[r2SCAN+rVV10] rhombohedral tin monotelluride (SnTe) (R-3m), ε_biax = +1.5% in the (0001) plane, all other strains zero: energy relative to the unstrained structure = 4.335 meV per atom, mean in-plane normal stress in the tension-positive convention = 1.343 GPa